Computed values

1. Au, slab cut parallel to the (111) plane, thickness of about 12 Å, with substitution of the outermost Au by Ag: PBEsol DOS near EF (about ±0.2 eV) 0.290 states/eV per atom
2. SrRh2Ge2 (No. 139), (101) slab, film 11.8 angstroms in thickness: r2SCAN DOS near EF (about ±0.2 eV) 0.582 states/eV per atom
3. IrPd2NiGe2 (No. 129), (100) slab, film 3.7 angstroms in thickness: r2SCAN DOS near EF (about ±0.2 eV) 0.669 states/eV per atom
4. W2CSi (No. 187), (11-20) slab, film 10.4 angstroms in thickness: PBEsol DOS near EF (about ±0.2 eV) 0.461 states/eV per atom
5. Co2NiSi6 (No. 164), (10-10) slab, film 13.1 angstroms in thickness: PBEsol DOS near EF (about ±0.2 eV) 0.368 states/eV per atom
6. B2 TiRu (Pm-3m), (110) surface, 6.5 Å film: PBE DOS near EF (about ±0.2 eV) 0.769 states/eV per atom
7. C54 TiSi2 (No. 70): PBE DOS near EF (about ±0.2 eV) 0.376 states/eV per atom
8. TaWN2 (No. 44), (100) slab, film 7.3 angstroms in thickness: PBE DOS near EF (about ±0.2 eV) 0.490 states/eV per atom
9. HfSnS2Se2 (No. 10), two-dimensional (2D) nanosheet, 1-layer slab: PBE+D3(BJ) (remark: doubtful) DOS near EF (about ±0.2 eV) 0.131 states/eV per atom
10. B2 CoAl (Pm-3m), (110) surface, 4.0 Å film: PBE DOS near EF (about ±0.2 eV) 1.347 states/eV per atom
11. SnSi2CGe2 (I-4m2): PBEsol (remark: doubtful) DOS near EF (about ±0.2 eV) 0.322 states/eV per atom
12. Al (Fm-3m), (001) surface, 16.1 Å film: LDA (remark: doubtful: the k-mesh, or the interpolation on it, may be too coarse) DOS near EF (about ±0.2 eV) 0.345 states/eV per atom
13. Al2Cu, slab cut parallel to the (101) plane, thickness of about 10 Å, with substitution of the outermost Cu by Ir: r2SCAN (remark: doubtful) DOS near EF (about ±0.2 eV) 0.328 states/eV per atom
14. BaPtZnGa (R3m), (11-20) surface, 4.4 Å film: PBEsol DOS near EF (about ±0.2 eV) 0.727 states/eV per atom
15. Pb3Si2C3 (No. 156), two-dimensional (2D) nanosheet, 1-layer slab: r2SCAN DOS near EF (about ±0.2 eV) 0.200 states/eV per atom
16. PtAl (No. 123), (110) slab, film 13.7 angstroms in thickness: PBEsol DOS near EF (about ±0.2 eV) 0.334 states/eV per atom
17. MoP (No. 187), (11-20) slab, film 9.7 angstroms in thickness: PBE DOS near EF (about ±0.2 eV) 0.895 states/eV per atom
18. D022 ZrAl3, (100) slab, film 4.0 angstroms in thickness: LDA DOS near EF (about ±0.2 eV) 0.982 states/eV per atom
19. Ti3Mo4 (No. 12), (110) slab, film 12.7 angstroms in thickness: optB88-vdW DOS near EF (about ±0.2 eV) 1.192 states/eV per atom
20. Li2RhGa (No. 216), (110) slab, film 4.2 angstroms in thickness: PBEsol DOS near EF (about ±0.2 eV) 0.459 states/eV per atom
21. Si2CGe (No. 115), (100) slab, film 5.2 angstroms in thickness: optB88-vdW DOS near EF (about ±0.2 eV) 0.363 states/eV per atom
22. V2NbTa2C5 (No. 71), (010) slab, film 4.4 angstroms in thickness: PBE DOS near EF (about ±0.2 eV) 0.459 states/eV per atom
23. C54 TiGe2 (No. 70), (010) slab, film 6.5 angstroms in thickness: r2SCAN DOS near EF (about ±0.2 eV) 0.461 states/eV per atom
24. AuCuSb2 (No. 164): PBE+SOC DOS near EF (about ±0.2 eV) 0.426 states/eV per atom, mean Fermi velocity ⟨vF⟩ 7.394 10⁵ m/s